Calculated properties

We ran MACE-MPA-0 (machine-learned potential) on FeMoTi2 [P2/m] and found that its G_VRH is 64.01 GPa, its VRH-averaged elastic modulus E is 172.0 GPa, its ν (Hill average) is 0.344, its longitudinal sound speed in the polycrystalline material is 6.212 km/s, its polycrystalline transverse sound velocity is 3.033 km/s and its Debye temperature (elastic) is 413.4 K.
We ran DFT (r2SCAN) on CrF6K3 [Fm-3m] and found that its highest spin magnetic moment among all atomic sites is 2.870 μ_B.
We ran vdW-DF-C09 on K2NiF4-type dibarium stannate (remark: without LO-TO splitting) and found that its highest Γ-point phonon frequency is 619 cm^-1.
We ran DFT-PBE on Al2CNiTa3 [Fd-3m] and found that its length of lattice vector a is 11.65 Å.
We ran MACE-MPA-0 (machine-learned potential) on Ge9Si5 [R3m] (-1.6% biaxial strain in the (0001) plane) and found that its E_strain is 6.225 meV atom⁻¹ and its mean biaxial stress (tension positive) is -2.888 GPa.
When Al3N2P [Amm2] is calculated with PBE+D3(BJ) (remark: doubtful), the hole effective mass mh* harmonically averaged over directions is 0.461 m₀.
When Hf2Si4C3Ge3 [P3m1] is calculated with DFT-PBEsol, the volume per atom is 17.3 Å^3/atom.
We ran DFT (r2SCAN) on Hf2NaO6Sc [Pmm2] and found that its calculated energy band gap is 3.51 eV.
When Si4TaTi3 [Pmmm] (at 4.5 GPa) is calculated with DFT (r2SCAN), the length of lattice vector a is 3.548 Å, the b lattice parameter is 4.296 Å, the c is 7.529 Å, the crystallographic density Dx is 6.321 g/cm3, the ⟨dNN⟩ is 2.579 Å and the min. Ta–1NN distance is 2.612 Å.
When ordered AgGaTe0.5Se1.5 [Fmm2] is calculated with MACE-MPA-0 (machine-learned potential), the volume per atom is 27.1 Å^3/atom.
We ran PET-OMAD-S (machine-learned potential) on PbSSnTe [Pmm2] (remark: without LO-TO splitting) and found that its highest Γ-point phonon frequency is 143 cm^-1.
We ran LAK on Hf2YZr [P-6m2] (at 0.5 GPa) and found that its density of electronic states g(E) within roughly 0.2 eV on either side of the Fermi level is 0.796 states/eV per atom and its ⟨vF⟩ is 3.130 10⁵ m/s.